Formula	Space group	Case	Theory	Remark	Result
indium(III) telluride	-	two-dimensional structure, +2.25% in-plane biaxial strain	PBE	doubtful	density of states within about 0.2 eV of the Fermi energy 0.417 states/eV per atom
gamma′-Fe4C	Pm-3m	-	TPSS	-	magnetic moment per atom 1.65 μB per atom